DFT results

With DFT (r2SCAN), we obtain for YScNb2O8 [I-4] (remark: doubtful: the cell and its end members may not have kept one structure) an energy relative to the composition-weighted average of YNbO4 and ScNbO4 in their I41/a forms of 14.36 meV per atom.